Relaxed structures from a DFT study of interstitial B at the Σ5 (310)[001] symmetric tilt grain boundary in fcc Cu; one B atom per 0.20 nm² of boundary, pulled along its normal at 0 K with the lateral lattice held, 40-site bicrystal 3.6 Å across at its narrowest with boundaries 12 Å apart

They can include metastable forms, forms that only their symmetry keeps from distorting, and reference structures, such as a clean host or a free molecule. Many lattices were held, and may come from another functional. Learned potentials proposed many of the starting structures, and made any amorphous part.

A periodic cell (2 B and 40 Cu atoms), relaxed in r2SCAN with the lattice held, which leaves a compressive stress of 1.7 GPa along z:
42
Lattice="3.5828 0 0 0 5.6649 0 0 0 23.3143" pbc="T T T"
Cu 0.9 0.976 0.006
B 2.691 2.674 0.006
Cu 2.692 4.803 0.01
Cu 0.901 3.188 1.175
Cu 2.693 1.399 1.656
Cu 0.902 5.413 2.159
Cu 2.693 3.737 2.74
Cu 0.902 1.988 3.34
Cu 2.694 0.289 3.883
Cu 0.903 4.26 4.417
Cu 2.694 2.555 4.996
Cu 0.903 0.853 5.563
Cu 2.694 4.813 6.107
Cu 0.903 3.111 6.674
Cu 2.694 1.406 7.253
Cu 0.903 5.377 7.787
Cu 2.694 3.678 8.331
Cu 0.902 1.929 8.93
Cu 2.693 0.254 9.511
Cu 0.902 4.267 10.015
Cu 2.693 2.478 10.496
Cu 0.902 0.864 11.663
B 0.901 2.993 11.664
Cu 2.693 4.691 11.664
Cu 2.692 2.478 12.832
Cu 0.901 4.267 13.313
Cu 2.691 0.254 13.817
Cu 0.9 1.93 14.398
Cu 2.692 3.678 14.997
Cu 0.9 5.377 15.541
Cu 2.691 1.407 16.075
Cu 0.9 3.112 16.653
Cu 2.691 4.814 17.22
Cu 0.9 0.854 17.764
Cu 2.691 2.556 18.331
Cu 0.899 4.261 18.91
Cu 2.691 0.29 19.444
Cu 0.899 1.99 19.988
Cu 2.691 3.738 20.588
Cu 0.899 5.414 21.167
Cu 2.691 1.4 21.672
Cu 0.899 3.19 22.154

A periodic cell (2 B and 40 Cu atoms), relaxed in r2SCAN with the lattice held, which leaves a tensile stress of 3.9 GPa along z:
42
Lattice="3.5828 0 0 0 5.6649 0 0 0 24.0137" pbc="T T T"
Cu 0.9 0.915 0.008
B 2.691 2.584 0.008
Cu 2.691 4.729 0.011
Cu 0.9 3.139 1.2
Cu 2.692 1.359 1.712
Cu 0.901 5.374 2.24
Cu 2.692 3.696 2.841
Cu 0.9 1.966 3.44
Cu 2.692 0.27 4.004
Cu 0.9 4.245 4.557
Cu 2.692 2.543 5.153
Cu 0.9 0.849 5.732
Cu 2.692 4.814 6.292
Cu 0.901 3.12 6.871
Cu 2.692 1.418 7.468
Cu 0.9 5.393 8.02
Cu 2.692 3.697 8.583
Cu 0.9 1.967 9.183
Cu 2.692 0.29 9.786
Cu 0.901 4.304 10.311
Cu 2.692 2.525 10.823
Cu 0.901 0.933 11.997
B 0.9 3.078 12.014
Cu 2.692 4.746 12.017
Cu 2.692 2.519 13.204
Cu 0.902 4.3 13.719
Cu 2.693 0.287 14.248
Cu 0.901 1.965 14.847
Cu 2.692 3.694 15.446
Cu 0.901 5.391 16.011
Cu 2.692 1.417 16.564
Cu 0.901 3.119 17.16
Cu 2.692 4.812 17.738
Cu 0.901 0.848 18.299
Cu 2.692 2.542 18.878
Cu 0.901 4.244 19.475
Cu 2.692 0.27 20.027
Cu 0.901 1.966 20.591
Cu 2.692 3.696 21.191
Cu 0.9 5.373 21.79
Cu 2.692 1.36 22.318
Cu 0.9 3.14 22.832

A periodic cell (2 B and 40 Cu atoms), relaxed in r2SCAN with the lattice held, which leaves a tensile stress of 8.8 GPa along z:
42
Lattice="3.5828 0 0 0 5.6649 0 0 0 24.7131" pbc="T T T"
Cu 0.905 0.873 0.005
B 2.695 2.511 0.007
Cu 2.697 4.668 0.024
Cu 0.904 3.102 1.222
Cu 2.695 1.332 1.763
Cu 0.904 5.342 2.319
Cu 2.695 3.664 2.939
Cu 0.903 1.948 3.538
Cu 2.695 0.257 4.121
Cu 0.903 4.232 4.692
Cu 2.695 2.535 5.307
Cu 0.903 0.849 5.898
Cu 2.695 4.82 6.472
Cu 0.903 3.133 7.064
Cu 2.694 1.435 7.68
Cu 0.903 5.411 8.249
Cu 2.695 3.72 8.832
Cu 0.903 2.005 9.431
Cu 2.695 0.327 10.051
Cu 0.903 4.337 10.607
Cu 2.695 2.567 11.147
Cu 0.904 1.003 12.349
B 0.903 3.159 12.363
Cu 2.696 4.798 12.363
Cu 2.695 2.564 13.575
Cu 0.905 4.336 14.118
Cu 2.696 0.327 14.676
Cu 0.904 2.006 15.295
Cu 2.697 3.721 15.891
Cu 0.905 5.413 16.476
Cu 2.696 1.438 17.047
Cu 0.905 3.136 17.661
Cu 2.696 4.823 18.253
Cu 0.905 0.853 18.828
Cu 2.696 2.54 19.419
Cu 0.905 4.237 20.034
Cu 2.696 0.263 20.604
Cu 0.905 1.954 21.189
Cu 2.696 3.669 21.787
Cu 0.905 5.348 22.405
Cu 2.696 1.337 22.963
Cu 0.904 3.109 23.507

A periodic cell (2 B and 40 Cu atoms), relaxed in r2SCAN with the lattice held, which leaves a tensile stress of 12.3 GPa along z:
42
Lattice="3.5828 0 0 0 5.6649 0 0 0 25.4126" pbc="T T T"
B 2.689 2.433 0
Cu 0.897 0.805 0.06
Cu 0.901 3.154 1.209
Cu 2.692 1.401 1.849
Cu 0.903 5.391 2.479
Cu 2.694 3.712 3.055
Cu 0.903 2.02 3.647
Cu 2.695 0.328 4.269
Cu 0.905 4.295 4.858
Cu 2.697 2.606 5.48
Cu 0.906 0.927 6.086
Cu 2.699 4.903 6.675
Cu 0.908 3.217 7.279
Cu 2.7 1.524 7.908
Cu 0.909 5.504 8.5
Cu 2.701 3.82 9.087
Cu 0.909 2.111 9.691
Cu 2.701 0.425 10.35
Cu 0.91 4.439 10.929
Cu 2.701 2.702 11.45
Cu 0.912 1.095 12.352
B 0.91 3.238 12.709
Cu 2.702 4.864 12.767
Cu 2.703 2.519 13.918
Cu 0.911 4.275 14.554
Cu 2.701 0.283 15.182
Cu 0.91 1.962 15.759
Cu 2.701 3.655 16.351
Cu 0.909 5.346 16.971
Cu 2.699 1.379 17.561
Cu 0.907 3.068 18.182
Cu 2.697 4.747 18.788
Cu 0.905 0.771 19.377
Cu 2.695 2.456 19.981
Cu 0.902 4.149 20.609
Cu 2.692 0.169 21.201
Cu 0.9 1.852 21.788
Cu 2.69 3.561 22.391
Cu 0.898 5.246 23.052
Cu 2.689 1.232 23.631
Cu 0.897 2.966 24.152
Cu 2.687 4.574 25.043

A periodic cell (2 B and 40 Cu atoms), relaxed in r2SCAN with the lattice held, which leaves a tensile stress of 15.4 GPa along z:
42
Lattice="3.5828 0 0 0 5.6649 0 0 0 26.112" pbc="T T T"
Cu 0.911 0.781 0.079
Cu 0.909 3.169 1.21
Cu 2.701 1.439 1.907
Cu 0.91 5.418 2.586
Cu 2.701 3.737 3.158
Cu 0.91 2.054 3.75
Cu 2.701 0.365 4.396
Cu 0.91 4.328 5.004
Cu 2.701 2.642 5.638
Cu 0.91 0.965 6.26
Cu 2.702 4.943 6.864
Cu 0.91 3.259 7.48
Cu 2.702 1.568 8.121
Cu 0.91 5.544 8.736
Cu 2.7 3.864 9.339
Cu 0.909 2.161 9.942
Cu 2.701 0.47 10.617
Cu 0.909 4.482 11.239
Cu 2.7 2.758 11.762
Cu 0.909 1.149 12.593
B 0.908 3.286 13.052
Cu 2.701 4.89 13.135
Cu 2.699 2.503 14.266
Cu 0.909 4.233 14.963
Cu 2.701 0.255 15.641
Cu 0.909 1.934 16.213
Cu 2.7 3.618 16.805
Cu 0.909 5.306 17.451
Cu 2.701 1.344 18.059
Cu 0.909 3.03 18.692
Cu 2.701 4.707 19.314
Cu 0.91 0.728 19.918
Cu 2.701 2.412 20.535
Cu 0.91 4.103 21.177
Cu 2.701 0.126 21.79
Cu 0.909 1.807 22.394
Cu 2.701 3.51 22.997
Cu 0.91 5.201 23.672
Cu 2.701 1.189 24.295
Cu 0.91 2.913 24.817
Cu 2.701 4.521 25.647
B 2.701 2.384 26.108

A periodic cell (2 B and 40 Cu atoms), relaxed in r2SCAN with the lattice held, which leaves a tensile stress of 17.8 GPa along z:
42
Lattice="3.5828 0 0 0 5.6649 0 0 0 26.8114" pbc="T T T"
Cu 0.91 0.79 0.084
Cu 0.91 3.19 1.202
Cu 2.702 1.486 1.958
Cu 0.91 5.449 2.692
Cu 2.701 3.764 3.269
Cu 0.91 2.084 3.855
Cu 2.701 0.398 4.522
Cu 0.91 4.355 5.15
Cu 2.702 2.668 5.794
Cu 0.911 0.991 6.433
Cu 2.703 4.97 7.047
Cu 0.911 3.286 7.679
Cu 2.702 1.595 8.331
Cu 0.911 5.567 8.966
Cu 2.702 3.886 9.589
Cu 0.911 2.186 10.193
Cu 2.702 0.489 10.88
Cu 0.911 4.497 11.548
Cu 2.701 2.778 12.068
Cu 0.91 1.177 12.863
B 0.909 3.31 13.398
Cu 2.702 4.883 13.489
Cu 2.701 2.482 14.608
Cu 0.91 4.186 15.364
Cu 2.701 0.222 16.098
Cu 0.91 1.907 16.675
Cu 2.701 3.586 17.26
Cu 0.909 5.273 17.927
Cu 2.701 1.316 18.554
Cu 0.909 3.003 19.2
Cu 2.701 4.68 19.84
Cu 0.909 0.702 20.453
Cu 2.701 2.386 21.084
Cu 0.909 4.077 21.736
Cu 2.7 0.106 22.373
Cu 0.909 1.787 22.994
Cu 2.701 3.486 23.599
Cu 0.909 5.183 24.285
Cu 2.701 1.174 24.954
Cu 0.909 2.894 25.474
Cu 2.701 4.496 26.267
B 2.699 2.363 26.803

A periodic cell (2 B and 40 Cu atoms), relaxed in r2SCAN with the lattice held, which leaves a tensile stress of 19.5 GPa along z:
42
Lattice="3.5828 0 0 0 5.6649 0 0 0 27.5109" pbc="T T T"
Cu 0.91 0.817 0.075
Cu 0.91 3.21 1.157
Cu 2.702 1.55 2.011
Cu 0.911 5.495 2.824
Cu 2.702 3.797 3.413
Cu 0.911 2.117 3.984
Cu 2.702 0.43 4.669
Cu 0.909 4.382 5.312
Cu 2.699 2.691 5.969
Cu 0.908 1.01 6.628
Cu 2.7 4.987 7.247
Cu 0.91 3.301 7.89
Cu 2.701 1.608 8.551
Cu 0.909 5.576 9.204
Cu 2.701 3.891 9.837
Cu 0.909 2.194 10.449
Cu 2.7 0.492 11.136
Cu 0.91 4.499 11.86
Cu 2.701 2.781 12.355
Cu 0.909 1.186 13.126
B 0.91 3.313 13.742
Cu 2.702 4.848 13.831
Cu 2.701 2.456 14.913
Cu 0.91 4.116 15.766
Cu 2.701 0.17 16.581
Cu 0.911 1.869 17.167
Cu 2.701 3.548 17.738
Cu 0.91 5.234 18.426
Cu 2.702 1.283 19.067
Cu 0.91 2.974 19.723
Cu 2.701 4.655 20.384
Cu 0.911 0.679 21.003
Cu 2.703 2.365 21.643
Cu 0.911 4.057 22.306
Cu 2.702 0.091 22.96
Cu 0.912 1.774 23.593
Cu 2.702 3.471 24.203
Cu 0.911 5.174 24.892
Cu 2.703 1.166 25.616
Cu 0.91 2.884 26.11
Cu 2.702 4.479 26.882
B 2.701 2.352 27.498

A periodic cell (2 B and 40 Cu atoms), relaxed in r2SCAN with the lattice held, which leaves a tensile stress of 19.6 GPa along z:
42
Lattice="3.5828 0 0 0 5.6649 0 0 0 27.6857" pbc="T T T"
Cu 0.913 0.83 0.058
Cu 0.914 3.215 1.123
Cu 2.705 1.581 2.026
Cu 0.915 5.518 2.874
Cu 2.707 3.814 3.468
Cu 0.915 2.133 4.027
Cu 2.706 0.447 4.712
Cu 0.915 4.395 5.361
Cu 2.707 2.701 6.015
Cu 0.915 1.019 6.678
Cu 2.706 4.995 7.297
Cu 0.915 3.308 7.938
Cu 2.706 1.614 8.601
Cu 0.914 5.579 9.254
Cu 2.706 3.897 9.89
Cu 0.914 2.199 10.497
Cu 2.706 0.495 11.19
Cu 0.914 4.504 11.924
Cu 2.706 2.786 12.398
Cu 0.915 1.195 13.171
B 0.913 3.321 13.816
Cu 2.706 4.846 13.888
Cu 2.704 2.464 14.949
Cu 0.913 4.089 15.866
Cu 2.705 0.152 16.727
Cu 0.914 1.859 17.317
Cu 2.705 3.539 17.878
Cu 0.914 5.226 18.561
Cu 2.705 1.276 19.212
Cu 0.914 2.97 19.865
Cu 2.705 4.653 20.527
Cu 0.914 0.677 21.148
Cu 2.705 2.364 21.79
Cu 0.914 4.058 22.452
Cu 2.705 0.093 23.109
Cu 0.914 1.776 23.741
Cu 2.705 3.474 24.352
Cu 0.914 5.179 25.043
Cu 2.705 1.17 25.777
Cu 0.914 2.889 26.255
Cu 2.706 4.48 27.029
B 2.705 2.355 27.667

A periodic cell (2 B and 40 Cu atoms), relaxed in PBEsol with the lattice held, which leaves a compressive stress of 1.9 GPa along z:
42
Lattice="3.5692 0 0 0 5.6434 0 0 0 23.2259" pbc="T T T"
Cu 0.902 0.969 -0.002
B 2.686 2.659 -0.002
Cu 2.686 4.78 0.005
Cu 0.901 3.173 1.162
Cu 2.686 1.391 1.642
Cu 0.901 5.389 2.141
Cu 2.686 3.72 2.721
Cu 0.901 1.978 3.319
Cu 2.686 0.285 3.861
Cu 0.901 4.242 4.393
Cu 2.686 2.542 4.969
Cu 0.901 0.846 5.534
Cu 2.686 4.791 6.076
Cu 0.901 3.095 6.641
Cu 2.686 1.395 7.217
Cu 0.901 5.351 7.75
Cu 2.686 3.658 8.291
Cu 0.901 1.916 8.889
Cu 2.686 0.247 9.469
Cu 0.902 4.246 9.968
Cu 2.686 2.464 10.448
Cu 0.903 0.857 11.608
B 0.902 2.978 11.612
Cu 2.687 4.668 11.612
Cu 2.687 2.463 12.774
Cu 0.902 4.245 13.256
Cu 2.687 0.247 13.755
Cu 0.902 1.916 14.334
Cu 2.687 3.658 14.932
Cu 0.902 5.351 15.474
Cu 2.687 1.395 16.006
Cu 0.902 3.095 16.582
Cu 2.687 4.791 17.147
Cu 0.902 0.846 17.689
Cu 2.687 2.542 18.254
Cu 0.902 4.242 18.83
Cu 2.687 0.286 19.362
Cu 0.902 1.979 19.904
Cu 2.686 3.721 20.502
Cu 0.902 5.39 21.081
Cu 2.686 1.392 21.58
Cu 0.902 3.175 22.062

A periodic cell (2 B and 40 Cu atoms), relaxed in PBEsol with the lattice held, which leaves a tensile stress of 4.0 GPa along z:
42
Lattice="3.5692 0 0 0 5.6434 0 0 0 23.9227" pbc="T T T"
Cu 0.893 0.912 0
B 2.678 2.572 -0.002
Cu 0.893 3.13 1.184
Cu 2.678 1.355 1.698
Cu 0.893 5.354 2.22
Cu 2.678 3.683 2.817
Cu 0.893 1.96 3.418
Cu 2.678 0.269 3.979
Cu 0.893 4.229 4.529
Cu 2.678 2.534 5.123
Cu 0.893 0.847 5.7
Cu 2.678 4.796 6.259
Cu 0.894 3.109 6.836
Cu 2.679 1.414 7.43
Cu 0.894 5.374 7.98
Cu 2.679 3.683 8.542
Cu 0.894 1.96 9.141
Cu 2.678 0.289 9.74
Cu 0.894 4.288 10.262
Cu 2.679 2.514 10.775
Cu 0.894 0.931 11.957
B 0.894 3.069 11.96
Cu 2.679 4.729 11.961
Cu 2.679 2.513 13.146
Cu 0.894 4.287 13.659
Cu 2.679 0.288 14.181
Cu 0.894 1.958 14.779
Cu 2.679 3.682 15.379
Cu 0.894 5.372 15.94
Cu 2.678 1.412 16.491
Cu 0.894 3.107 17.085
Cu 2.679 4.794 17.662
Cu 0.894 0.845 18.221
Cu 2.678 2.532 18.797
Cu 0.894 4.227 19.392
Cu 2.678 0.267 19.942
Cu 0.894 1.957 20.503
Cu 2.678 3.681 21.103
Cu 0.894 5.352 21.702
Cu 2.678 1.353 22.224
Cu 0.893 3.126 22.735
Cu 2.677 4.711 23.911

A periodic cell (2 B and 40 Cu atoms), relaxed in PBEsol with the lattice held, which leaves a tensile stress of 9.1 GPa along z:
42
Lattice="3.5692 0 0 0 5.6434 0 0 0 24.6194" pbc="T T T"
Cu 0.892 0.865 -0.001
B 2.677 2.495 0
Cu 2.677 4.646 0.005
Cu 0.892 3.088 1.21
Cu 2.677 1.323 1.75
Cu 0.892 5.319 2.301
Cu 2.677 3.646 2.916
Cu 0.892 1.937 3.517
Cu 2.677 0.251 4.098
Cu 0.892 4.212 4.667
Cu 2.677 2.521 5.278
Cu 0.892 0.84 5.869
Cu 2.677 4.794 6.442
Cu 0.892 3.113 7.032
Cu 2.676 1.422 7.644
Cu 0.892 5.383 8.212
Cu 2.676 3.697 8.793
Cu 0.892 1.987 9.393
Cu 2.676 0.315 10.009
Cu 0.892 4.311 10.56
Cu 2.677 2.546 11.1
Cu 0.892 0.988 12.308
B 0.892 3.139 12.31
Cu 2.677 4.769 12.31
Cu 2.677 2.544 13.518
Cu 0.892 4.309 14.06
Cu 2.677 0.314 14.612
Cu 0.892 1.987 15.225
Cu 2.677 3.696 15.826
Cu 0.892 5.383 16.408
Cu 2.677 1.422 16.976
Cu 0.892 3.112 17.588
Cu 2.677 4.794 18.177
Cu 0.892 0.84 18.751
Cu 2.677 2.522 19.341
Cu 0.892 4.213 19.953
Cu 2.677 0.252 20.521
Cu 0.892 1.939 21.103
Cu 2.677 3.648 21.703
Cu 0.892 5.321 22.318
Cu 2.677 1.325 22.869
Cu 0.893 3.091 23.411

A periodic cell (2 B and 40 Cu atoms), relaxed in PBEsol with the lattice held, which leaves a tensile stress of 13.2 GPa along z:
42
Lattice="3.5692 0 0 0 5.6434 0 0 0 25.3162" pbc="T T T"
Cu 2.676 4.592 0.018
Cu 0.891 3.057 1.23
Cu 2.676 1.301 1.794
Cu 0.891 5.293 2.378
Cu 2.676 3.617 3.009
Cu 0.891 1.918 3.61
Cu 2.676 0.235 4.211
Cu 0.891 4.196 4.798
Cu 2.676 2.509 5.427
Cu 0.891 0.832 6.031
Cu 2.676 4.791 6.62
Cu 0.891 3.114 7.224
Cu 2.676 1.427 7.852
Cu 0.891 5.387 8.44
Cu 2.675 3.704 9.042
Cu 0.891 2.005 9.642
Cu 2.676 0.33 10.27
Cu 0.891 4.322 10.857
Cu 2.676 2.564 11.424
Cu 0.891 1.035 12.656
B 0.891 3.194 12.655
Cu 2.676 4.794 12.654
Cu 2.675 2.566 13.886
Cu 0.891 4.324 14.453
Cu 2.675 0.332 15.04
Cu 0.891 2.008 15.667
Cu 2.675 3.707 16.267
Cu 0.891 5.39 16.87
Cu 2.675 1.431 17.457
Cu 0.891 3.118 18.085
Cu 2.675 4.796 18.689
Cu 0.89 0.837 19.278
Cu 2.675 2.514 19.882
Cu 0.891 4.201 20.51
Cu 2.675 0.242 21.097
Cu 0.891 1.925 21.701
Cu 2.675 3.624 22.301
Cu 0.891 5.3 22.926
Cu 2.676 1.308 23.514
Cu 0.891 3.067 24.085
Cu 0.891 0.833 25.31
B 2.675 2.434 25.314

A periodic cell (2 B and 40 Cu atoms), relaxed in PBEsol with the lattice held, which leaves a tensile stress of 16.0 GPa along z:
42
Lattice="3.5692 0 0 0 5.6434 0 0 0 26.013" pbc="T T T"
B 2.679 2.379 0.005
Cu 2.679 4.518 0.402
Cu 0.894 2.917 1.286
Cu 2.678 1.193 1.81
Cu 0.894 5.188 2.424
Cu 2.679 3.504 3.097
Cu 0.894 1.804 3.7
Cu 2.679 0.127 4.304
Cu 0.895 4.088 4.917
Cu 2.679 2.402 5.555
Cu 0.894 0.724 6.171
Cu 2.679 4.684 6.773
Cu 0.894 3.011 7.395
Cu 2.679 1.329 8.027
Cu 0.894 5.278 8.63
Cu 2.679 3.594 9.273
Cu 0.895 1.914 9.871
Cu 2.68 0.238 10.446
Cu 0.894 4.203 11.112
Cu 2.679 2.465 11.802
Cu 2.679 4.837 12.928
B 0.895 3.249 13.013
Cu 0.894 1.11 13.408
Cu 2.679 2.711 14.295
Cu 0.894 4.436 14.816
Cu 2.679 0.44 15.434
Cu 0.894 2.125 16.104
Cu 2.679 3.823 16.709
Cu 0.895 5.5 17.312
Cu 2.679 1.539 17.924
Cu 0.894 3.225 18.564
Cu 2.679 4.905 19.177
Cu 0.894 0.943 19.781
Cu 2.679 2.616 20.402
Cu 0.895 4.297 21.034
Cu 2.679 0.348 21.638
Cu 0.895 2.033 22.28
Cu 2.679 3.712 22.877
Cu 0.894 5.389 23.451
Cu 2.678 1.422 24.119
Cu 0.894 3.16 24.806
Cu 0.894 0.788 25.936

A periodic cell (2 B and 40 Cu atoms), relaxed in PBEsol with the lattice held, which leaves a tensile stress of 18.5 GPa along z:
42
Lattice="3.5692 0 0 0 5.6434 0 0 0 26.7098" pbc="T T T"
B 2.679 2.352 0.006
Cu 2.679 4.487 0.489
Cu 0.894 2.886 1.324
Cu 2.679 1.169 1.841
Cu 0.894 5.16 2.506
Cu 2.679 3.471 3.188
Cu 0.895 1.775 3.794
Cu 2.679 0.099 4.415
Cu 0.895 4.054 5.047
Cu 2.679 2.369 5.698
Cu 0.895 0.689 6.327
Cu 2.68 4.65 6.941
Cu 0.895 2.976 7.58
Cu 2.68 1.294 8.225
Cu 0.895 5.238 8.847
Cu 2.679 3.556 9.509
Cu 0.895 1.879 10.104
Cu 2.68 0.197 10.682
Cu 0.895 4.147 11.404
Cu 2.679 2.432 12.154
Cu 2.679 4.829 13.257
B 0.894 3.267 13.361
Cu 0.895 1.13 13.844
Cu 2.679 2.731 14.678
Cu 0.895 4.449 15.196
Cu 2.679 0.457 15.861
Cu 0.894 2.148 16.543
Cu 2.68 3.843 17.149
Cu 0.894 5.52 17.77
Cu 2.679 1.564 18.402
Cu 0.894 3.249 19.053
Cu 2.679 4.928 19.682
Cu 0.894 0.967 20.296
Cu 2.679 2.642 20.935
Cu 0.894 4.324 21.58
Cu 2.679 0.38 22.201
Cu 0.894 2.062 22.865
Cu 2.678 3.739 23.458
Cu 0.894 5.421 24.037
Cu 2.679 1.471 24.76
Cu 0.894 3.186 25.509
Cu 0.894 0.789 26.613

A periodic cell (2 B and 40 Cu atoms), relaxed in PBEsol with the lattice held, which leaves a tensile stress of 20.4 GPa along z:
42
Lattice="3.5692 0 0 0 5.6434 0 0 0 27.4065" pbc="T T T"
B 2.676 2.354 0.014
Cu 2.676 4.484 0.576
Cu 0.891 2.887 1.381
Cu 2.676 1.17 1.88
Cu 0.891 5.159 2.602
Cu 2.676 3.461 3.288
Cu 0.892 1.766 3.9
Cu 2.676 0.087 4.535
Cu 0.892 4.037 5.185
Cu 2.676 2.35 5.845
Cu 0.892 0.668 6.488
Cu 2.676 4.626 7.11
Cu 0.892 2.947 7.767
Cu 2.676 1.262 8.424
Cu 0.892 5.199 9.06
Cu 2.676 3.517 9.74
Cu 0.892 1.84 10.327
Cu 2.676 0.146 10.916
Cu 0.892 4.076 11.708
Cu 2.676 2.39 12.533
Cu 2.676 4.792 13.605
B 0.892 3.262 13.716
Cu 0.891 1.131 14.271
Cu 2.676 2.727 15.08
Cu 0.891 4.444 15.58
Cu 2.676 0.456 16.3
Cu 0.892 2.154 16.985
Cu 2.676 3.849 17.598
Cu 0.891 5.529 18.235
Cu 2.676 1.579 18.884
Cu 0.891 3.267 19.546
Cu 2.676 4.95 20.187
Cu 0.891 0.99 20.809
Cu 2.676 2.669 21.466
Cu 0.891 4.355 22.123
Cu 2.676 0.418 22.761
Cu 0.891 2.1 23.441
Cu 2.676 3.777 24.026
Cu 0.891 5.472 24.616
Cu 2.677 1.543 25.411
Cu 0.894 3.226 26.241
Cu 0.889 0.824 27.309

A periodic cell (2 B and 40 Cu atoms), relaxed in PBEsol with the lattice held, which leaves a tensile stress of 20.8 GPa along z:
42
Lattice="3.5692 0 0 0 5.6434 0 0 0 27.7549" pbc="T T T"
B 2.677 2.355 0.023
Cu 2.676 4.48 0.625
Cu 0.892 2.887 1.425
Cu 2.676 1.169 1.9
Cu 0.891 5.16 2.648
Cu 2.676 3.458 3.336
Cu 0.892 1.762 3.948
Cu 2.676 0.083 4.591
Cu 0.892 4.03 5.245
Cu 2.676 2.341 5.909
Cu 0.891 0.657 6.555
Cu 2.676 4.615 7.176
Cu 0.891 2.934 7.844
Cu 2.676 1.245 8.503
Cu 0.891 5.181 9.146
Cu 2.676 3.498 9.831
Cu 0.891 1.819 10.405
Cu 2.676 0.114 11.006
Cu 0.891 4.032 11.857
Cu 2.675 2.384 12.76
Cu 2.676 4.781 13.795
B 0.892 3.27 13.901
Cu 0.892 1.146 14.505
Cu 2.677 2.739 15.306
Cu 0.892 4.456 15.78
Cu 2.676 0.466 16.528
Cu 0.892 2.168 17.216
Cu 2.677 3.863 17.831
Cu 0.892 5.544 18.471
Cu 2.677 1.595 19.126
Cu 0.892 3.285 19.789
Cu 2.677 4.968 20.435
Cu 0.892 1.011 21.058
Cu 2.677 2.691 21.724
Cu 0.892 4.381 22.384
Cu 2.677 0.445 23.027
Cu 0.892 2.127 23.711
Cu 2.677 3.806 24.288
Cu 0.892 5.51 24.889
Cu 2.677 1.593 25.734
Cu 0.893 3.244 26.632
Cu 0.89 0.845 27.668

A periodic cell (2 B and 40 Cu atoms), relaxed in RPBE with the lattice held, which leaves a compressive stress of 0.9 GPa along z:
42
Lattice="3.6801 0 0 0 5.8187 0 0 0 23.9472" pbc="T T T"
Cu 0.925 0.987 0.002
B 2.766 2.74 0.003
Cu 2.766 4.897 0.007
Cu 0.926 3.257 1.196
Cu 2.765 1.44 1.68
Cu 0.925 5.551 2.213
Cu 2.766 3.829 2.81
Cu 0.926 2.035 3.423
Cu 2.766 0.293 3.978
Cu 0.926 4.37 4.531
Cu 2.766 2.617 5.128
Cu 0.926 0.87 5.71
Cu 2.766 4.94 6.269
Cu 0.926 3.192 6.851
Cu 2.766 1.44 7.448
Cu 0.926 5.517 8.001
Cu 2.766 3.775 8.556
Cu 0.926 1.98 9.169
Cu 2.766 0.258 9.767
Cu 0.926 4.37 10.299
Cu 2.767 2.553 10.783
Cu 0.926 0.912 11.969
B 0.927 3.069 11.976
Cu 2.766 4.821 11.977
Cu 2.766 2.55 13.168
Cu 0.926 4.368 13.654
Cu 2.766 0.257 14.187
Cu 0.926 1.979 14.783
Cu 2.766 3.774 15.396
Cu 0.926 5.516 15.952
Cu 2.766 1.44 16.505
Cu 0.926 3.192 17.101
Cu 2.766 4.939 17.684
Cu 0.926 0.87 18.242
Cu 2.766 2.617 18.825
Cu 0.926 4.369 19.421
Cu 2.766 0.293 19.974
Cu 0.926 2.035 20.53
Cu 2.766 3.829 21.143
Cu 0.925 5.552 21.739
Cu 2.766 1.44 22.272
Cu 0.926 3.258 22.757

A periodic cell (2 B and 40 Cu atoms), relaxed in RPBE with the lattice held, which leaves a tensile stress of 3.4 GPa along z:
42
Lattice="3.6801 0 0 0 5.8187 0 0 0 24.6656" pbc="T T T"
Cu 0.923 0.928 0.003
B 2.764 2.647 0.003
Cu 2.764 4.819 0
Cu 0.924 3.208 1.218
Cu 2.764 1.4 1.736
Cu 0.924 5.513 2.292
Cu 2.764 3.789 2.91
Cu 0.924 2.014 3.523
Cu 2.763 0.275 4.1
Cu 0.924 4.355 4.671
Cu 2.764 2.608 5.286
Cu 0.924 0.869 5.881
Cu 2.764 4.943 6.457
Cu 0.924 3.204 7.052
Cu 2.764 1.457 7.667
Cu 0.924 5.537 8.238
Cu 2.764 3.798 8.815
Cu 0.924 2.022 9.428
Cu 2.764 0.299 10.046
Cu 0.924 4.411 10.603
Cu 2.764 2.604 11.12
Cu 0.924 0.993 12.336
B 0.924 3.164 12.335
Cu 2.764 4.883 12.336
Cu 2.764 2.603 13.55
Cu 0.924 4.411 14.068
Cu 2.764 0.299 14.625
Cu 0.924 2.022 15.242
Cu 2.764 3.798 15.855
Cu 0.924 5.537 16.432
Cu 2.764 1.457 17.004
Cu 0.924 3.205 17.618
Cu 2.764 4.943 18.214
Cu 0.924 0.869 18.79
Cu 2.764 2.607 19.385
Cu 0.924 4.355 19.999
Cu 2.764 0.275 20.571
Cu 0.924 2.014 21.148
Cu 2.764 3.79 21.761
Cu 0.924 5.512 22.378
Cu 2.764 1.4 22.935
Cu 0.923 3.208 23.452

A periodic cell (2 B and 40 Cu atoms), relaxed in RPBE with the lattice held, which leaves a tensile stress of 7.1 GPa along z:
42
Lattice="3.6801 0 0 0 5.8187 0 0 0 25.384" pbc="T T T"
Cu 0.929 0.889 -0.001
B 2.769 2.574 0
Cu 2.769 4.756 0.003
Cu 0.928 3.174 1.238
Cu 2.768 1.376 1.783
Cu 0.928 5.486 2.371
Cu 2.768 3.761 3.007
Cu 0.928 1.999 3.62
Cu 2.768 0.263 4.217
Cu 0.928 4.343 4.808
Cu 2.768 2.6 5.441
Cu 0.928 0.867 6.049
Cu 2.768 4.946 6.641
Cu 0.928 3.213 7.25
Cu 2.768 1.469 7.882
Cu 0.928 5.55 8.474
Cu 2.768 3.814 9.07
Cu 0.928 2.052 9.683
Cu 2.769 0.326 10.321
Cu 0.928 4.437 10.908
Cu 2.768 2.64 11.451
Cu 0.927 1.052 12.669
B 0.928 3.235 12.691
Cu 2.768 4.921 12.693
Cu 2.768 2.63 13.927
Cu 0.928 4.43 14.477
Cu 2.768 0.321 15.067
Cu 0.928 2.047 15.699
Cu 2.768 3.808 16.311
Cu 0.928 5.545 16.91
Cu 2.768 1.466 17.501
Cu 0.928 3.21 18.133
Cu 2.768 4.943 18.741
Cu 0.928 0.864 19.334
Cu 2.768 2.598 19.942
Cu 0.928 4.342 20.574
Cu 2.768 0.262 21.165
Cu 0.928 1.998 21.763
Cu 2.769 3.76 22.376
Cu 0.928 5.486 23.01
Cu 2.768 1.377 23.599
Cu 0.929 3.175 24.146
